DFT results

compound; symmetry; case; method; remark; result
MgRh4TiZn2; #123; Ga dopant on a Zn site (GaZn) (site 1 of 2), 1 out of 8; WC; -; D(E) averaged from about 0.4 eV below to about 0.4 eV above E_F 0.382 states/eV per atom
linzhiite (FeSi2); -; Ga dopant on a Si site (GaSi), 1 out of 16; LDA; -; D(E) averaged from about 0.4 eV below to about 0.4 eV above E_F 0.366 states/eV per atom
Sr9CaSi6; C2/m; -; GGA-PBEsol; -; D(E) averaged from about 0.4 eV below to about 0.4 eV above E_F 0.550 states/eV per atom
TaNb5C3; R3; neutral Nb-on-Ta antisite, 36-atom cell; HSEsol; doubtful: the average over energy may be far from the value at the Fermi level itself, and can even change the other way; D(E) averaged from about 0.4 eV below to about 0.4 eV above E_F 0.267 states/eV per atom
AlB4Mn3; #47; -; optPBE-vdW; -; "D(E) averaged from about 0.4 eV below to about 0.4 eV above E_F 0.498 states/eV per atom; electron spin polarization in an energy window around E_F 11.09 %; largest atomic spin magnetic moment 1.610 μ_B"
Co9Ir2Ru; #187; Fe dopant on a Co site (FeCo) (site 5 of 5), 11.1% Fe doping; HSE12s; doubtful: the cells may be in different spin or electronic states, so their differences needn't come from the stated change; "D(E) averaged from about 0.4 eV below to about 0.4 eV above E_F 0.437 states/eV per atom; electron spin polarization in an energy window around E_F -16.21 %; total spin magnetic moment of the cell 20.96 μ_B"
Mg2ScZn; #139; Ta dopant on a Sc site (TaSc), 1 out of 10; GGA-PBEsol; -; D(E) averaged from about 0.4 eV below to about 0.4 eV above E_F 0.492 states/eV per atom
HfPtPd2Te8; P3m1; -; BLYP; -; D(E) averaged from about 0.4 eV below to about 0.4 eV above E_F 0.427 states/eV per atom
Ba2PPd6Si; #166; -; HSE; -; D(E) averaged from about 0.4 eV below to about 0.4 eV above E_F 0.308 states/eV per atom
Ni4O8Sr; #166; F dopant on an O site (FO) (site 2 of 2), 1 out of 16; GGA-PBEsol; -; "D(E) averaged from about 0.4 eV below to about 0.4 eV above E_F 0.537 states/eV per atom; electron spin polarization in an energy window around E_F 42.75 %; total spin magnetic moment of the cell 4.886 μ_B; largest atomic spin magnetic moment 0.990 μ_B"
C2Ge5Si9; #25; neutral Si vacancy (VSi) (site 6 of 6), 32-site supercell; LDA; -; D(E) averaged from about 0.4 eV below to about 0.4 eV above E_F 0.176 states/eV per atom
GaPtZr; #190; Hf dopant on a Zr site (HfZr), 1 out of 12; GGA-PBEsol; -; D(E) averaged from about 0.4 eV below to about 0.4 eV above E_F 0.400 states/eV per atom
MnO8V3; #5; neutral O vacancy (Vac(O)) (site 1 of 4), 24-site supercell; GGA-PBEsol; not the ground state; "D(E) averaged from about 0.4 eV below to about 0.4 eV above E_F 0.393 states/eV per atom; electron spin polarization in an energy window around E_F 15.67 %; total spin magnetic moment of the cell 11.81 μ_B; largest atomic spin magnetic moment 3.802 μ_B"
CoPtB2; C2/m; -; r²SCAN; -; "D(E) averaged from about 0.4 eV below to about 0.4 eV above E_F 0.332 states/eV per atom; modulus of rigidity (Hill average) 41.44 GPa; VRH-averaged elastic modulus E 117.3 GPa; ν (Hill average) 0.415; polycrystalline longitudinal elastic wave velocity v_l 4.818 km/s; v_t (polycrystal) 1.837 km/s"
Ge4Si3Sn5; #8; -; GGA-PBEsol; -; D(E) averaged from about 0.4 eV below to about 0.4 eV above E_F 0.189 states/eV per atom
LaYCu2; Fm-3m; Co substituting for Cu, 1 in 16; AM05; -; D(E) averaged from about 0.4 eV below to about 0.4 eV above E_F 0.877 states/eV per atom
Al4MoNi2Ti; #25; W dopant on a Mo site (WMo), 1 out of 4; LDA; -; D(E) averaged from about 0.4 eV below to about 0.4 eV above E_F 0.676 states/eV per atom
Ag3Ca2Mg; #164; Ta dopant on a Ca site (TaCa) (site 2 of 3), 1 out of 12; SOGGA; -; D(E) averaged from about 0.4 eV below to about 0.4 eV above E_F 0.552 states/eV per atom
Ga9Sc2Ti; #123; neutral Sc interstitial (Sc(i)), 24-site supercell; HSE; -; D(E) averaged from about 0.4 eV below to about 0.4 eV above E_F 0.324 states/eV per atom
DyAgCu4; F-43m; In substituting for Ag, 1 in 4; PBEsol+U; doubtful: the cells may be in different spin or electronic states, so their differences needn't come from the stated change; "D(E) averaged from about 0.4 eV below to about 0.4 eV above E_F 0.451 states/eV per atom; electron spin polarization in an energy window around E_F -1.06 %; total spin magnetic moment of the cell 20.68 μ_B; largest atomic spin magnetic moment 4.995 μ_B"
Sr2WAgO6; C2/m; -; HSE; doubtful: a missing or small moment may come from starting with too little spin, or none; D(E) averaged from about 0.4 eV below to about 0.4 eV above E_F 0.198 states/eV per atom
MgRu2Sc3; #123; Ag dopant on a Mg site (AgMg), 25% Ag doping; HSE; -; D(E) averaged from about 0.4 eV below to about 0.4 eV above E_F 0.441 states/eV per atom
Ti2MoAu; P4/mmm; neutral Ti-on-Mo antisite, 32-atom cell; HISS; -; D(E) averaged from about 0.4 eV below to about 0.4 eV above E_F 0.607 states/eV per atom
Ca2Sb3Sr3; #193; neutral Sb vacancy (VSb), 32-site supercell; r²SCAN; -; D(E) averaged from about 0.4 eV below to about 0.4 eV above E_F 0.367 states/eV per atom